DFT results

r²SCAN gives Ca$_{2}$Ni$_{4}$Ga$_{3}$Si in P-4m2 a Ca 3d contribution to N(E$_{F}$) in states per eV per Ca atom of 0.42, a Ni 3d contribution to N(E$_{F}$) in states per eV per Ni atom of 0.50, a Ga 4s contribution to N(E$_{F}$) in states per eV per Ga atom of 0.058, a Ga 4p contribution to N(E$_{F}$) in states per eV per Ga atom of 0.50 and a Si 3p contribution to N(E$_{F}$) in states per eV per Si atom of 0.47.

r²SCAN predicts that ordered In$_{0.75}$Ga$_{0.25}$ in Pmmn has an In 5s contribution to N(E$_{F}$) in states per eV per In atom of 0.13, an In 5p contribution to N(E$_{F}$) in states per eV per In atom of 0.27, a Ga 4s contribution to N(E$_{F}$) in states per eV per Ga atom of 0.082 and a Ga 4p contribution to N(E$_{F}$) in states per eV per Ga atom of 0.32.